sodium gold chloride Na₄AuCl₃ (space group Pm3̄m) | HSE | theoretical direct gap Eg,dir: 4.201 eV